Computed values

| Crystal | Space group | Case | Functional | Remark | Result |
|---|---|---|---|---|---|
| cubic aluminum nitride | No. 225 | +2.4% shear strain between [001] and [110] | PBEsol | - | mean nearest-neighbor separation 2.022 Å; shortest N nearest-neighbour distance 2.022 Å; distance from N to its farthest first-shell neighbor 2.023 Å |
| trigonal magnesium germanium nitride | No. 156 | +1.6% biaxial strain in the (0001) plane, other dimensions held | PBEsol | - | mean nearest-neighbor separation 1.890 Å; shortest Mg nearest-neighbour distance 2.008 Å; distance from Mg to its farthest first-shell neighbor 2.167 Å |
| trigonal Sn3GeS2Se6 | No. 164 | +1.6% biaxial strain in the (0001) plane, other dimensions held | PBE+D3(BJ) | - | mean nearest-neighbor separation 2.676 Å; shortest Se nearest-neighbour distance 2.637 Å; distance from Se to its farthest first-shell neighbor 2.724 Å |
| tetragonal Y3Sn6N11 | No. 100 | on the lattice of Y3Ge6N11 | PBEsol | - | mean nearest-neighbor separation 2.020 Å; mean distance between the tin site and the 4 closest atoms 1.998 Å |
| CuBiS2 | Pnma | +3.6% biaxial strain in the (001) plane, other dimensions held | PBE | - | mean nearest-neighbor separation 2.425 Å; shortest S nearest-neighbour distance 2.334 Å; distance from S to its farthest first-shell neighbor 2.620 Å |
| monoclinic YAl3N4 | No. 12 | on the lattice of YSc3N4 | PBEsol | - | mean nearest-neighbor separation 2.055 Å; mean distance between the aluminum site and the 6 closest atoms 2.250 Å |
| Hf3SiO8 | Fmm2 | on the lattice of Hf3TiO8 | PBEsol | - | mean nearest-neighbor separation 1.894 Å; mean distance between the silicon site and the 4 closest atoms 1.682 Å |
| monoclinic ordered Ga0.75Al0.25N | No. 8 | +3% uniaxial strain along [001], other dimensions held | PBEsol | - | mean nearest-neighbor separation 1.939 Å; shortest Ga nearest-neighbour distance 1.954 Å; distance from Ga to its farthest first-shell neighbor 1.986 Å |
| rhombohedral NiZnO2 | No. 166 | on the lattice of SnZnO2 | rev-vdW-DF2 | - | mean nearest-neighbor separation 2.018 Å; mean distance between the nickel site and the 4 closest atoms 2.022 Å |
| trigonal MgGe2SnSe5 | No. 156 | - | rev-vdW-DF2 | doubtful | mean nearest-neighbor separation 2.698 Å; lattice constant c 15.41 Å |
| tetragonal In2AlNSb2 | No. 119 | -3% biaxial strain in the (001) plane, other dimensions held | PBEsol | - | mean nearest-neighbor separation 2.396 Å; shortest Al nearest-neighbour distance 2.566 Å; distance from Al to its farthest first-shell neighbor 2.566 Å |
| Ba2NbZrO6 | P4/mmm | on the lattice of Pb2NbZrO6 | PBEsol | - | mean nearest-neighbor separation 2.200 Å; mean distance between the barium site and the 12 closest atoms 2.893 Å |
| orthorhombic K2TlInO2Se2 | No. 25 | +2.4% shear strain between [100] and [001] | PBEsol | - | mean nearest-neighbor separation 2.381 Å; shortest Se nearest-neighbour distance 2.581 Å; distance from Se to its farthest first-shell neighbor 2.641 Å |
| Sc3AlO6 | Cm | on the lattice of Ga3AlO6 | PBE | - | mean nearest-neighbor separation 1.858 Å; average Sc-site bond length (first coordination sphere) 2.016 Å |
| Hf3Zr2TiN6 | C2/m | +3.6% uniaxial strain along [001], other dimensions held | r2SCAN | - | mean nearest-neighbor separation 2.236 Å; shortest Hf nearest-neighbour distance 2.213 Å; distance from Hf to its farthest first-shell neighbor 2.344 Å |
| monoclinic hafnium oxide | - | +4.5% biaxial strain in the (001) plane, other dimensions held | PBEsol | - | mean nearest-neighbor separation 2.104 Å; shortest Hf nearest-neighbour distance 2.080 Å; distance from Hf to its farthest first-shell neighbor 2.408 Å |
| hexagonal ordered W0.5Mo0.5S2 | No. 187 | +2% biaxial strain in the (0001) plane, other dimensions held | PBE+D3(BJ) | - | mean nearest-neighbor separation 2.418 Å; shortest Mo nearest-neighbour distance 2.415 Å; distance from Mo to its farthest first-shell neighbor 2.415 Å |
| rhombohedral Ga4TeSe2S | No. 160 | +2.4% biaxial strain in the (0001) plane, other dimensions held | PBE+D3(BJ) | - | mean nearest-neighbor separation 2.490 Å; shortest Ga nearest-neighbour distance 2.444 Å; distance from Ga to its farthest first-shell neighbor 2.631 Å |
| cubic Na2KAlF6 | No. 225 | on the lattice of Na2KScF6 | PBEsol | - | mean nearest-neighbor separation 2.181 Å; mean distance between the aluminum site and the 6 closest atoms 1.847 Å |
| MgCd5S6 | P3m1 | on the lattice of MgCd5Se6 | PBEsol | - | mean nearest-neighbor separation 2.616 Å; mean distance between the sulfur site and the 4 closest atoms 2.624 Å |
| rhombohedral ordered Mg0.125Zn0.875O | No. 160 | -1.5% biaxial strain in the (10-10) plane, other dimensions held | PBE | - | mean nearest-neighbor separation 1.980 Å; shortest Mg nearest-neighbour distance 1.966 Å; distance from Mg to its farthest first-shell neighbor 1.970 Å |
| stishovite (silica) | - | +3.6% shear strain between [001] and [100] | PBE | - | mean nearest-neighbor separation 1.757 Å; shortest Si nearest-neighbour distance 1.757 Å; distance from Si to its farthest first-shell neighbor 1.837 Å |
| rhombohedral LaScBiAlO6 | No. 146 | +3.6% shear strain between [11-20] and [1-100] | PBE | - | mean nearest-neighbor separation 2.043 Å; shortest La nearest-neighbour distance 2.312 Å; distance from La to its farthest first-shell neighbor 2.349 Å |
| SnGe3Si12 | Cm | +2.4% biaxial strain in the (100) plane, other dimensions held | PBEsol | - | mean nearest-neighbor separation 2.404 Å; shortest Ge nearest-neighbour distance 2.407 Å; distance from Ge to its farthest first-shell neighbor 2.480 Å |